Calculated properties

Compound & Symmetry & Method & Average distance from Pd to its 12 nearest neighbors [angstrom] \\
\hline
Fe4PdNi7 & Cmmm & PBEsol & 2.533 \\